Computed values

| compound | system | functional | remark | result |
|---|---|---|---|---|
| 1 ML H(fcc)/Ru(0001) | reaction Ru(EtCp)2 → Ru(EtCp)* + EtCp* (Ru(EtCp)2 = bis(ethylcyclopentadienyl)ruthenium), 10 Pa gas pressure, 1.01 nm² cell | transition-state theory on rev-vdW-DF2//r²SCAN+rVV10 | this method missed its lab check on sticking probabilities; another reaction may be faster; crowded by its periodic images; the product can fall back, so it assumes a further step that takes 1 s; the saddle may be that of another motion; with estimated vibrations | log10 of the net rate per site in s⁻¹ at 150 °C, for this reaction in the absence of competing ones -15.5; log10 of the net rate per site in s⁻¹ at 250 °C, for this reaction in the absence of competing ones -14.7; log10 of the net rate per site in s⁻¹ at 350 °C, for this reaction in the absence of competing ones -14.6; log10 of the net rate per site in s⁻¹ at 450 °C, for this reaction in the absence of competing ones -14.5 |
| methylated amorphous SiO₂ as a model for SiOCH, with 2.8 Si–CH₃ nm⁻² and 1.4 OH nm⁻² | reaction O-H* + SiH3Cl → O-SiH3* + HCl, 10 Pa gas pressure, 1.45 nm² cell | transition-state theory on ωB97M-V//r²SCAN+rVV10 | r2SCAN+rVV10 missed its lab check on sticking probabilities; one patch of a glass that a learned potential made; the slab may have a lower form | log10 of the net rate per site in s⁻¹ at 150 °C, for this reaction in the absence of competing ones -7.5; log10 of the net rate per site in s⁻¹ at 250 °C, for this reaction in the absence of competing ones -5.9; log10 of the net rate per site in s⁻¹ at 350 °C, for this reaction in the absence of competing ones -4.9; log10 of the net rate per site in s⁻¹ at 450 °C, for this reaction in the absence of competing ones -4.1 |
| clean TiN(100) surface | reaction Ru(chd)(CO)3 → C9H7O3Ru* + H* (by C-H scission, on the surface's metal atoms; Ru(chd)(CO)3 = tricarbonyl(1,3-cyclohexadiene)ruthenium) at a full inhibitor layer of butanal (bound by butanal → C4H7O* + ½ H2; 5.6 per nm²), less one molecule per cell,, 10 Pa gas pressure, 1.78 nm² cell | transition-state theory on optB88-vdW//r²SCAN+rVV10 | not checked against measurements; a product has no bond to the surface, and might desorb; assumes that the H is carried off; its electronic state is in doubt; with estimated vibrations | log10 of the net rate per site in s⁻¹ at 150 °C, for this reaction in the absence of competing ones -18.1; log10 of the net rate per site in s⁻¹ at 250 °C, for this reaction in the absence of competing ones -15.0; log10 of the net rate per site in s⁻¹ at 350 °C, for this reaction in the absence of competing ones -12.9 |
| OH-terminated amorphous HfO₂ (6.7 OH nm⁻²) | reaction O-H* + HfCp(OMe)3 → O-Hf(C5H5)(OMe)2* + MeOH (HfCp(OMe)3 = (cyclopentadienyl)trimethoxohafnium) at a full inhibitor layer of bis(dimethylamino)dimethylsilane (bound by SiMe2(NMe2)2 + H* → SiC4H12N* + C2H7N; 1.7 per nm²), less one molecule per cell,, 10 Pa gas pressure, 1.19 nm² cell | transition-state theory on HSE06-D3(BJ)//r²SCAN+rVV10 | not checked against measurements; one patch of a glass that a learned potential made; with estimated vibrations | log10 of the net rate per site in s⁻¹ at 150 °C, for this reaction in the absence of competing ones 4.1; log10 of the net rate per site in s⁻¹ at 250 °C, for this reaction in the absence of competing ones 4.1; log10 of the net rate per site in s⁻¹ at 350 °C, for this reaction in the absence of competing ones 4.0 |
| bare W(110) | reaction HfCp(NMe2)3 → Hf(C5H5)(NMe2)2* + NMe2* (HfCp(NMe2)3 = (cyclopentadienyl)tris(dimethylamido)hafnium) at a full inhibitor layer of octylphosphonic acid (bound by OctPO3H2 → PC8H18O3* + ½ H2; 5.4 per nm²), 1.48 nm² cell, gas at 10 Pa | transition-state theory on optB88-vdW//r²SCAN+rVV10 | not checked against measurements; a structure isn't fully relaxed; a surface atom is drawn up, over an unknown barrier; from a constrained structure, not a true saddle; its electronic state is in doubt; the final products' energy is unknown; with estimated vibrations | log10 of the net rate per site in s⁻¹ at 150 °C, for this reaction in the absence of competing ones -161.4; log10 of the net rate per site in s⁻¹ at 250 °C, for this reaction in the absence of competing ones -131.9; log10 of the net rate per site in s⁻¹ at 350 °C, for this reaction in the absence of competing ones -111.9 |
| amorphous Si₃N₄ with surface densities of 4.3 NH₂ and 4.3 NH per nm² | reaction N-H* + Ru(tmm)(CO)3 → N-Ru(CO)3(tmm·H)* (Ru(tmm)(CO)3 = tricarbonyl(trimethylenemethane)ruthenium) at a full inhibitor layer of benzoic acid (bound by PhCOOH + NH2* → C7H5O2* + NH3; 4.3 per nm²), 10 Pa gas pressure, 1.16 nm² cell | transition-state theory on r²SCAN+rVV10 | not checked against measurements; from a constrained structure, not a true saddle; its edge-sharing tetrahedra may be unusually reactive; one patch of a glass that a learned potential made; the final products' energy is unknown; the slab has a lower form; with estimated vibrations | log10 of the net rate per site in s⁻¹ at 150 °C, for this reaction in the absence of competing ones -52.7; log10 of the net rate per site in s⁻¹ at 250 °C, for this reaction in the absence of competing ones -42.7; log10 of the net rate per site in s⁻¹ at 350 °C, for this reaction in the absence of competing ones -35.9 |
| bare (001) face of TiSi₂ in the C54 structure (Strukturbericht notation) | reaction MoCl5 → MoCl4* + Cl* at a full inhibitor layer of pyridine (bound by pyridine → C5H4N* + H*; 3.8 per nm²), less one molecule per cell,, 10 Pa gas pressure, 1.57 nm² cell | transition-state theory on rev-vdW-DF2//r²SCAN+rVV10 | not checked against measurements; other bonds change too; the inhibitors move aside, over an unknown barrier; the slab has a lower form; with estimated vibrations | log10 of the net rate per site in s⁻¹ at 250 °C, for this reaction in the absence of competing ones 4.1; log10 of the net rate per site in s⁻¹ at 400 °C, for this reaction in the absence of competing ones 4.1; log10 of the net rate per site in s⁻¹ at 550 °C, for this reaction in the absence of competing ones 4.0 |
| hydroxylated m-ZrO₂(1̄11) with 4.5 bridging OH/nm² | reaction [C6H5N]H* + Hf(NMe2)4 → [C6H5N]Hf(NMe2)3* + HNMe2 (Hf(NMe2)4 = tetrakis(dimethylamido)hafnium) at a full inhibitor layer of aniline (bound by aniline + OH* → C6H6N* + H2O; 2.3 per nm²), less one molecule per cell,, 10 Pa gas pressure, 1.33 nm² cell | transition-state theory on rev-vdW-DF2//r²SCAN+rVV10 | not checked against measurements; from a constrained structure, not a true saddle; the top may be a constrained point on the way into the layer; with estimated vibrations | log10 of the net rate per site in s⁻¹ at 150 °C, for this reaction in the absence of competing ones -1.5; log10 of the net rate per site in s⁻¹ at 250 °C, for this reaction in the absence of competing ones -2.7; log10 of the net rate per site in s⁻¹ at 350 °C, for this reaction in the absence of competing ones -3.6 |